First-principles data

With DFT (PBEsol), we obtain for NdGaO3 (Pm-3m) a D_calc of 7.767 g cm⁻³, an average nearest-neighbor distance ⟨d_NN⟩ of 2.071 Å, a length of lattice vector a of 3.826 Å and a ⟨d⟩ from the Nd site to its 12 NNs of 2.705 Å. As measured, NdGaO3 (orthorhombic, Pnma) has a density of 7.57 g/cm³ (single crystal).